At the r²SCAN level, a (100)-oriented V<sub>5</sub>Sn surface (Cmmm, orthorhombic) (6.5 Å thick layer) shows a near-Fermi-level density of states (DOS, window half-width ≈ 0.2 eV) of 1.241 states/eV per atom.
At the BLYP level, a (311)-oriented Cu3Au-type NbIr<sub>3</sub> surface (3.5 Å thick layer) shows a near-Fermi-level density of states (DOS, window half-width ≈ 0.2 eV) of 1.429 states/eV per atom.
According to HSE06, Fe5Ga (Cmmm) has a near-Fermi-level density of states (DOS, window half-width ≈ 0.2 eV) of 0.270 states/eV per atom, a spin polarization near the Fermi level of -24.63 % and a max. atomic spin moment m<sub>s</sub> of 3.029 μB.
At the HSE06 level, the (110) surface of La3Zn2 (I4/mmm) (7.9 Å film) (remark: doubtful) shows a near-Fermi-level density of states (DOS, window half-width ≈ 0.2 eV) of 0.670 states/eV per atom.